Al3 As2 Ga3 P2 Sb2 (space group Pm, #6), 1 + 1 superlattice
functional: DFT (PBE)
mh* (harmonic average over directions): 0.190 m0

Ga1 Te1, ultrathin sheet
functional: PET-OMat-S+D3(BJ) (machine-learned potential)
enthalpy of formation: -0.24 eV atom⁻¹

Ba4BiSb (space group P4/mmm), 2 + 2 superlattice
functional: WC
average DOS within approximately ±0.4 eV of the Fermi level: 0.604 states/eV per atom
G_VRH: 16.38 GPa
Young's modulus E in the Hill approximation: 41.32 GPa
Voigt-Reuss-Hill Poisson ratio ν_VRH: 0.261
isotropic aggregate VP: 2.942 km s⁻¹
polycrystalline transverse sound velocity: 1.673 km s⁻¹

Nb1 Ru4 Ta1 Ti2 (space group P4/mmm, #123), 1 + 1 superlattice
functional: DFT (PBEsol)
enthalpy of formation: -0.50 eV atom⁻¹

ScAu3 (space group P63/mmc)
functional: DFT (r2SCAN)
cell length a: 5.939 Å
c: 4.751 Å
ρ: 14.55 g/cm^3
mean nearest-neighbour distance: 2.929 Å
average distance between Sc and its 12 nearest neighbours: 2.949 Å

C1 Cr1 Fe1 N1 (space group P3m1, #156), 1 + 1 superlattice
functional: DFT (LDA)
remark: doubtful: it includes the strain energy of another functional's geometry
enthalpy of formation: -0.09 eV atom⁻¹

Mg6 S1 Se5 (space group Cm, #8)
functional: DFT (PBE)
enthalpy of formation: -1.28 eV atom⁻¹

Co1 Ni1 Si4 (space group P4/mmm, #123)
functional: DFT (PBE)
cell volume per atom: 13.0 Å³ per atom

S2 Sn1, ultrathin sheet, two layers, parallel, S over Sn
functional: DFT (LDA)
electron affinity: 5.65 eV

PtPdTe2S2 (space group Pm)
functional: PBE+D3(BJ)
average DOS within approximately ±0.4 eV of the Fermi level: 0.349 states/eV per atom

Mo1 Se2, ultrathin sheet, two layers, turned 180°, Se over a hollow
functional: DFT (PBE)
electron affinity: 3.92 eV

Ge2 S5 Sb2, ultrathin sheet
functional: PBE0@PBE
calculated direct band gap: 1.528 eV